Simulation summary

When the (102) surface of stannite Cu2ZnSiTe4 in I-42m is calculated with r²SCAN+rVV10, the specific surface energy is 0.53 J m-2.
When interstitial P in pyrochlore La2Hf2O7 in Fd-3m is calculated with r²SCAN, against HSE06's band edges, the donor CTL below the CB minimum is 2.07 eV, the acceptor energy level EA measured from the top of the valence band is 3.92 eV and the depth of the defect's deepest level from the nearer band edge is 2.07 eV.
We ran r2SCAN meta-GGA on CoAlGe in #11 and found that its formation energy from the elements is -0.18 eV atom⁻¹.
When PdAu in #141 is calculated with r2SCAN meta-GGA, the shear modulus μ is 47 GPa and the Young's modulus of elasticity is 129 GPa.